First-principles data

Task: estimate the PBEsol ΔSCF on r²SCAN+rVV10 geometries result for a Ge atom (in GeH; bonded to H, and to 4 Ta of the surface) of reacted GeH4 (split into GeH (on Ta) and 3 × H (on Ta)) on clean Ta(110) (coverage 0.81 per nm²) (remark: not checked against measurements; a 3p hole stands in for the 3d one; other products may be lower).
Answer: XPS chemical shift of Ge 3d5/2 vs. Ge bonded to 4 H in GeH4(g) (adsorbate-free surface work function added) -3.70 eV